DFT results

Compound; Symmetry; Functional; Result
NiPd2Pt; P4/mmm; r²SCAN; states at Fermi level with spin-orbit coupling 1.28 per eV per atom
HfVNi2Cu2Al2; P-4m2, No. 115; r²SCAN; "electrons per atom (filled shells, Hf 5d) 3.4; band centre from the Fermi level (filled shells, Hf 5d) -3.13 eV; electrons per atom (filled shells, V 3d) 4.0; band centre from the Fermi level (filled shells, V 3d) -2.25 eV; electrons per atom (filled shells, Ni 3d) 8.8; band centre from the Fermi level (filled shells, Ni 3d) -2.43 eV"